Calculated properties

According to optB88-vdW//rev-vdW-DF2, adsorbed Ir(CF3C(O)CC(CF3)O) on Ir(111) (remark: the same calculation in rev-vdW-DF2 missed its lab check) has a formation energy relative to Ir(s), H2O(g), CH4(g), HF(g) and H2(g) of 10.10 eV.
According to RPBE-D3//r²SCAN+rVV10, CF2/m-ZrO2(-111) (clean surface) (coverage 0.75 per nm², reacted: split into CF (on O and Zr) and F (on Zr), 1 C-F bond opened) (remark: not checked against measurements; other products may be lower) has a reactive adsorption energy E_ads vs. gas-phase adsorbate (more negative = stronger binding) of -2.75 eV.
According to DFT (r2SCAN), a Ga atom (bonded to 4 O; 3.00 Å from the defect) at an O vacancy holding one H (charge +1; as H on metal; the missing O was bonded to 2 In and 2 Zn; nearest metals Zn at 1.8 Å, In at 2.2 Å, Zn at 2.6 Å, In at 3.1 Å and Ga at 3.1 Å) in amorphous In-Ga-Zn oxide (In:Ga:Zn = 3:1:1) (remark: such values missed their lab check; a learned potential made the glass) has a ⁷¹Ga quadrupole coupling constant (C_Q) of -17.5 MHz and a quadrupolar asymmetry parameter ηQ of 0.76.
According to CCSD(T)//ωB97X-D3(BJ), the reaction Nb(O)H3(g) + e⁻ → Nb(O)H2(g) + H⁻(g) (remark: not checked against measurements; some of this molecule's thresholds have a large triples correction) has a reaction threshold energy from thermochemistry at 0 K of 2.23 eV.
At the r²SCAN ΔSCF on r²SCAN+rVV10 geometries level, a surface Si atom (bonded to 3 O, and to O of the adsorbate; 1.0 Å below the adsorbate-free surface's top heavy atom) beside reacted benzaldehyde (inserted into a surface Si-O bond) on dehydrated a-SiO2 surface carrying free OH groups (1.4 per nm²) alongside strained, exposed Si atoms (coverage 0.69 per nm²) (remark: its lab check passed, but had no case like this; one small patch, and a learned potential made the glass; the surface is metastable, as it has a lower form; other products may be lower) shows a Si 2p3/2 core ionization energy (relative to the vacuum level of the surface with no adsorbate, calibrated using one experimental peak) of 108.69 eV, a Si 2p3/2 binding energy shift relative to the substrate peak of -0.12 eV, an initial-state contribution to the Si 2p3/2 core-level shift relative to the substrate peak of -0.16 eV and a final-state contribution to the Si 2p3/2 core-level shift relative to the substrate peak of 0.04 eV.
At the DFT-PBEsol level, the band of the Si-H stretch of SiH3 bonded to Si (mixed with the symmetric Si-H stretch of SiH2 bonded to Ge and Si; 3 modes per cell) at the reacting site after the step Si2H6(g) → Si2H5* + H* (at neighbouring atoms of two dimers in one row (bare Si and bare Ge)) on clean Si(001)-2×1 (2.4 nm² cell) (remark: the product may have lower forms) shows a mean length of the bonds involved in the stretch of 1.522 Å.
At the DFT-PBEsol level, the Al impurity on the (111) surface of Cu in Fm-3m, #225 (unreconstructed, with the A step (close-packed, with a square microfacet), on the vicinal (557) surface with terraces 12.4 Å wide, one Al per 7.6 Å of step, relative to Al in place of a top-layer Cu atom in the terrace's middle) (remark: not checked against measurements) shows a relative energy of the solute on a step-edge Cu lattice site of 0.09 eV, a site energy for substitution of a top-layer Cu atom at the foot of the step of 0.07 eV, an energy of the adatom site at the step, with the extra Cu atom at its bulk chemical potential of 0.45 eV and a site energy of the solute adsorbed on the terrace, with a bulk reservoir for the extra copper atom of 1.32 eV.
According to PBEsol ΔSCF on r²SCAN geometries, Na substituting for Zn adjacent to a H interstitial defect in zincite (ZnO) (charge 0, atom: Na with 4 O at 2.18 to 2.27 Å, part of the defect) (remark: such values missed their lab check, which had only other elements) has a Na 1s BE shift referenced to the sodium-on-zinc defect with charge -1 of 1.08 eV.